Calculated properties

## GaBNP (#156), under biaxial strain of -1.2% in the (0001) plane
PBE0@PBE results
calculated band gap: 2.06 eV

## HfV2N (P4/nmm)
r2SCAN results
ΔH$_{f}$: -0.97 eV/atom